## BaCaHfZrO$_6$ (No. 82), (100) in-plane biaxial strain of -0.5%
GGA-PBEsol results
volume per atom: 13.5 Å^3/atom